Calculated properties

ordered LiCd0.5Zn0.5P in R3m, #160; derived from HSE06, and from the study of doping limits (r2SCAN, against HSE06's band edges); energy span from the hole-doping limit to the electron-doping limit: 1.10 eV